Calculated properties

When the reaction Ti(N(CH3)2)4* → Ti(N(CH3)2)3* + N(CH3)2* on Si-terminated C54-TiSi2(111) precovered with 8.8 Si per nm² (1.82 nm² surface supercell) is calculated with rev-vdW-DF2 (remark: the barrier may be far too high, as the path may not begin at the reactant's lowest pose; the search may have missed a lower arrangement of the layer; DFT didn't follow the whole path), the r(Ti···N) of the scissile bond in the transition structure is 1.99 Å, the absolute value of the transition-state imaginary frequency, frozen slab is 16 cm^-1, the Bader charge on the adsorbate in the transition state (net) is 0.09 e and the ZPE difference between transition state and initial state is -0.06 eV.
We ran rev-vdW-DF2 on the surface reaction Ti(NH₃)Br₃_ads → TiBr₃_ads + NH₃_ads at the N/Ti-terminated (100) surface of TiN and found that its r(Ti···N) of the scissile bond in the transition structure is 3.66 Å, its absolute value of the transition-state imaginary frequency, frozen slab is 25 cm^-1, its Bader charge on the adsorbate in the transition state (net) is -0.42 e and its ZPE difference between transition state and initial state is 0.00 eV.
When the reaction Ti(N(CH3)2)* → Ti* + N(CH3)2* on Al-terminated γ-TiAl(110) is calculated with rev-vdW-DF2, the r(Ti···N) of the scissile bond in the transition structure is 2.98 Å, the absolute value of the transition-state imaginary frequency, frozen slab is 110 cm^-1, the Bader charge on the adsorbate in the transition state (net) is -0.26 e and the ZPE difference between transition state and initial state is -0.04 eV.
When the reaction Ti(CH3NCH2)* → Ti* + CH3NCH2* on Si-terminated TiSi(210) (axes b < c < a) is calculated with rev-vdW-DF2, the r(Ti···N) of the scissile bond in the transition structure is 3.20 Å, the absolute value of the transition-state imaginary frequency, frozen slab is 78 cm^-1, the Bader charge on the adsorbate in the transition state (net) is -0.27 e and the ZPE difference between transition state and initial state is -0.05 eV.